Y6InTe5 (C2/m) / r²SCAN+rVV10 / average Bader volume per Y atom: 17.4 Å³ / average Bader volume per In atom: 41.1 Å³ / average Bader volume per Te atom: 41.1 Å³
RbCsGeSeS2 (C2/m) / r²SCAN+rVV10 / average Bader volume per Cs atom: 39.8 Å³ / average Bader volume per Rb atom: 28.9 Å³ / average Bader volume per Ge atom: 14.1 Å³ / average Bader volume per Se atom: 42.6 Å³ / average Bader volume per S atom: 36.3 Å³
TlRhC2O6 (R-3) / DFT-r2SCAN / average Bader volume per Tl atom: 31.4 Å³ / average Bader volume per Rh atom: 12.0 Å³ / average Bader volume per C atom: 3.2 Å³ / average Bader volume per O atom: 13.1 Å³
Bi2Ni2Ba (I4/mmm) / DFT-r2SCAN / average Bader volume per Ba atom: 27.8 Å³ / average Bader volume per Ni atom: 17.1 Å³ / average Bader volume per Bi atom: 31.2 Å³
Co2Fe7 (P-3m1) / DFT-r2SCAN / average Bader volume per Fe atom: 11.3 Å³ / average Bader volume per Co atom: 11.9 Å³
NpCeSr2N4 (P2/m) / DFT-r2SCAN / average Bader volume per Sr atom: 17.5 Å³ / average Bader volume per Ce atom: 17.1 Å³ / average Bader volume per Np atom: 17.7 Å³ / average Bader volume per N atom: 16.4 Å³
Pr4O4Se3 (Amm2) / DFT-r2SCAN / average Bader volume per Pr atom: 18.6 Å³ / average Bader volume per O atom: 14.7 Å³ / average Bader volume per Se atom: 31.3 Å³
YBa2F8 (C2/m) / DFT-r2SCAN / average Bader volume per Ba atom: 22.0 Å³ / average Bader volume per Y atom: 12.3 Å³ / average Bader volume per F atom: 13.8 Å³
PtRhVTa (Pmmm) / DFT-r2SCAN / average Bader volume per Ta atom: 13.4 Å³ / average Bader volume per V atom: 10.1 Å³ / average Bader volume per Rh atom: 16.8 Å³ / average Bader volume per Pt atom: 19.6 Å³
Au2Mn (I4/mmm) / DFT-r2SCAN / average Bader volume per Mn atom: 10.9 Å³ / average Bader volume per Au atom: 19.7 Å³
Ni4PdCu7 (P-1) / DFT-r2SCAN / average Bader volume per Ni atom: 11.3 Å³ / average Bader volume per Pd atom: 14.9 Å³ / average Bader volume per Cu atom: 11.0 Å³
Au6AlBi (P4/mmm) / DFT-r2SCAN / average Bader volume per Au atom: 21.8 Å³ / average Bader volume per Al atom: 5.8 Å³ / average Bader volume per Bi atom: 24.7 Å³
Mn2BaF6 (P-31m) / r²SCAN+U / average Bader volume per Ba atom: 26.5 Å³ / average Bader volume per Mn atom: 10.0 Å³ / average Bader volume per F atom: 16.9 Å³
HfZrSnC (P-3m1) / DFT-r2SCAN / average Bader volume per Hf atom: 13.9 Å³ / average Bader volume per Zr atom: 14.1 Å³ / average Bader volume per Sn atom: 28.1 Å³ / average Bader volume per C atom: 14.6 Å³
C22H16N2O2 (P-1) / r²SCAN+rVV10 / average Bader volume per C atom: 9.4 Å³ / average Bader volume per H atom: 6.1 Å³ / average Bader volume per O atom: 16.3 Å³ / average Bader volume per N atom: 12.8 Å³
BiBaTlBr6 (P-31c) / r²SCAN+rVV10 / average Bader volume per Tl atom: 33.4 Å³ / average Bader volume per Ba atom: 29.1 Å³ / average Bader volume per Bi atom: 21.9 Å³ / average Bader volume per Br atom: 43.3 Å³
BaRh2Ga (R-3m) / DFT-r2SCAN / average Bader volume per Ba atom: 29.6 Å³ / average Bader volume per Rh atom: 23.1 Å³ / average Bader volume per Ga atom: 19.2 Å³
CuRh2Ti (Pmmn) / DFT-r2SCAN / average Bader volume per Ti atom: 8.9 Å³ / average Bader volume per Rh atom: 17.0 Å³ / average Bader volume per Cu atom: 11.2 Å³
C6H5HgN5S2 (C2/c) / r²SCAN+rVV10 / average Bader volume per Hg atom: 22.7 Å³ / average Bader volume per C atom: 9.6 Å³ / average Bader volume per N atom: 17.7 Å³ / average Bader volume per H atom: 5.0 Å³ / average Bader volume per S atom: 28.3 Å³
Ga9Pd3La (C2/m) / DFT-r2SCAN / average Bader volume per La atom: 21.5 Å³ / average Bader volume per Pd atom: 18.2 Å³ / average Bader volume per Ga atom: 16.2 Å³
CoLi2F4 (C2/m) / r²SCAN+U / average Bader volume per Li atom: 3.0 Å³ / average Bader volume per Co atom: 8.9 Å³ / average Bader volume per F atom: 14.4 Å³
Ba8PdAu2N (Cmmm) / DFT-r2SCAN / average Bader volume per Ba atom: 42.9 Å³ / average Bader volume per Pd atom: 50.7 Å³ / average Bader volume per Au atom: 50.1 Å³ / average Bader volume per N atom: 22.3 Å³
Mn5AuCl12 (C2/m) / r²SCAN+U+rVV10 / average Bader volume per Au atom: 19.3 Å³ / average Bader volume per Mn atom: 11.2 Å³ / average Bader volume per Cl atom: 28.2 Å³
Sn4Au3CuCa2 (P-4m2) / DFT-r2SCAN / average Bader volume per Ca atom: 15.6 Å³ / average Bader volume per Cu atom: 17.8 Å³ / average Bader volume per Au atom: 29.0 Å³ / average Bader volume per Sn atom: 24.7 Å³
ZnAuPtY (R3m) / DFT-r2SCAN / average Bader volume per Y atom: 14.8 Å³ / average Bader volume per Pt atom: 24.7 Å³ / average Bader volume per Au atom: 24.8 Å³ / average Bader volume per Zn atom: 13.6 Å³
Rb3IBrF (C2/m) / r²SCAN+rVV10 / average Bader volume per Rb atom: 28.8 Å³ / average Bader volume per I atom: 61.2 Å³ / average Bader volume per Br atom: 47.7 Å³ / average Bader volume per F atom: 20.7 Å³
FrBi2S4 (P-1) / r²SCAN+rVV10 / average Bader volume per Fr atom: 39.1 Å³ / average Bader volume per Bi atom: 24.7 Å³ / average Bader volume per S atom: 29.8 Å³
Pt3RhMg (Cmcm) / DFT-r2SCAN / average Bader volume per Mg atom: 4.9 Å³ / average Bader volume per Rh atom: 16.2 Å³ / average Bader volume per Pt atom: 17.9 Å³
AlCrTi2 (P4/mmm) / DFT-r2SCAN / average Bader volume per Ti atom: 11.7 Å³ / average Bader volume per Cr atom: 17.3 Å³ / average Bader volume per Al atom: 19.8 Å³
Hf5Si4 (P4_12_12) / DFT-r2SCAN / average Bader volume per Hf atom: 14.8 Å³ / average Bader volume per Si atom: 21.2 Å³
Mo3W2Mg5Sr10O30 (C2/m) / DFT-r2SCAN / average Bader volume per Sr atom: 15.8 Å³ / average Bader volume per Mg atom: 4.4 Å³ / average Bader volume per W atom: 8.3 Å³ / average Bader volume per Mo atom: 8.2 Å³ / average Bader volume per O atom: 13.2 Å³
AgAsF7 (Pnma) / DFT-r2SCAN / average Bader volume per Ag atom: 14.8 Å³ / average Bader volume per As atom: 5.0 Å³ / average Bader volume per F atom: 14.9 Å³